DFT results

Task: estimate the PBEsol result for AlFeHfRh (F-43m).
Answer: mean atomic volume 14.1 Å³/atom

Task: estimate the r2SCAN+rVV10 result for Mg2CdHg2Te5 (C2221).
Answer: mean atomic volume 34.1 Å³/atom

Task: estimate the PBEsol result for Ag2AsPd2Sb (P4mm).
Answer: mean atomic volume 17.6 Å³/atom

Task: estimate the LAK result for AuO2Sr (P4/mmm).
Answer: mean atomic volume 15.8 Å³/atom

Task: estimate the PBEsol result for Al2O5Pb2 (Immm).
Answer: mean atomic volume 20.4 Å³/atom

Q: What does PBEsol give for Mn2N (P-31m) (up-up-down spin configuration)?
A: The mean atomic volume is 9.2 Å³/atom.

Task: estimate the HSE06+D3(BJ) result for S2Se2TiW (P-3m1).
Answer: mean atomic volume 18.5 Å³/atom

Task: estimate the PET-MAD-S 1.6 (machine-learned potential) result for CaGe2P2 (R-3m) (under biaxial strain of -1.6% in the (0001) plane).
Answer: mean atomic volume 20.2 Å³/atom

Q: What does PET-OMat-S (machine-learned potential) give for Al2Nb5TaW4 (I4mm)?
A: The mean atomic volume is 17.1 Å³/atom.

Task: estimate the r2SCAN result for CdHfMgZn (Amm2).
Answer: mean atomic volume 19.0 Å³/atom

Q: What does vdW-DF2 give for GaIr4Sc5 (P4/mmm)?
A: The mean atomic volume is 18.3 Å³/atom.

Task: estimate the PET-OMat-S (machine-learned potential) result for AlFeSe4Sr (P4/nbm) (pressure: 3 GPa).
Answer: mean atomic volume 25.1 Å³/atom